DFT results

formula  symmetry  system  theory  remark  relative reduction in κph (300 K) [%]  1/κ_defective − 1/κ_pristine at 300 K [m K/kW]
B3 AlP  -  interstitial boron (Bᵢ), q = +1, n_def = 1 × 10²⁰ cm⁻³, no scattering by free carriers  HSE06 (partly with r2SCAN force constants) + T-matrix and Boltzmann transport  the same calculation in r2SCAN missed its lab check on dopants that give free carriers; the defect's scattering is probably a little low; from a small supercell, whose images affect the defect strongly  55  12
wurtzite AlN  -  arsenic incorporated on the aluminum sublattice (As_{Al}), orientation-averaged, 1E20 defects/cm3, defect charge -1 e, 1 unpaired e⁻, free-carrier scattering not included  PBEsol (partly with r2SCAN force constants) + T-matrix and Boltzmann transport  the same calculation in r2SCAN missed its lab check on dopants that give free carriers; the defect's scattering is probably a little low; leaves out scattering by the defect's spin or reorientation; from a small supercell, whose images affect the defect strongly  70  7.5
diamond (C)  -  iridium substitutional (Ir_{C}), q = -1, n_def = 1 × 10²⁰ cm⁻³, no scattering by free carriers  HSE06 (partly with r2SCAN force constants) + T-matrix and Boltzmann transport  the same calculation in r2SCAN missed its lab check on dopants that give free carriers; from a small supercell, whose images affect the defect strongly; the force constants are rough  85  2.2
zinc-blende BP  F-43m  F on P's site, charge -1, 1 unpaired electron, F relaxed off the site, no free-carrier scattering, 1e20 defects/cm³  PBEsol (partly with r2SCAN force constants) + T-matrix and Boltzmann transport  the same calculation in r2SCAN missed its lab check on dopants that give free carriers; leaves out scattering by the defect's spin or reorientation; from a small supercell, whose images affect the defect strongly  72  5.3